First-principles data

[r2SCAN+SOC] MgCd2Ge3As6 in C2: N(E) within ~0.4 eV of EF = 0.160 states/eV per atom
[MS-B86bl] La6SnPbO4 in Cmmm: N(E) within ~0.4 eV of EF = 0.416 states/eV per atom
[optB88-vdW] V5MoN6 in P-62m: N(E) within ~0.4 eV of EF = 0.246 states/eV per atom
[optB88-vdW] La2ScInN in P4/mmm: N(E) within ~0.4 eV of EF = 0.831 states/eV per atom
[HISS] CsRbPdCuCl6 in I-4m2: N(E) within ~0.4 eV of EF = 0.199 states/eV per atom
[r2SCAN+SOC] Cd5Sn3Se8 in R-3m: N(E) within ~0.4 eV of EF = 0.136 states/eV per atom
[vdW-DF3-opt2] In4Ga2N3As3 in P3m1: N(E) within ~0.4 eV of EF = 0.146 states/eV per atom
[PBEsol] Ga7P2N2Sb3 in R3m: N(E) within ~0.4 eV of EF = 0.151 states/eV per atom
[PBEsol] Cr3Si-type Nb3Rh: N(E) within ~0.4 eV of EF = 0.908 states/eV per atom, polycrystalline shear modulus in the Voigt-Reuss-Hill approximation = 92.40 GPa, E_Hill = 243.2 GPa, C11 = 407.9 GPa, C12 = 126.4 GPa, C44 = 69.27 GPa
[TPSS] Zr2InAl in P4/mmm: N(E) within ~0.4 eV of EF = 0.673 states/eV per atom
[r2SCAN+SOC] V3Zn6Al2Ga in C2/m: N(E) within ~0.4 eV of EF = 0.332 states/eV per atom
[r2SCAN] paramontroseite VO2 in Pnma: N(E) within ~0.4 eV of EF = 0.415 states/eV per atom, near-EF spin polarization = 99.93 %, maximum local spin moment = 0.921 μB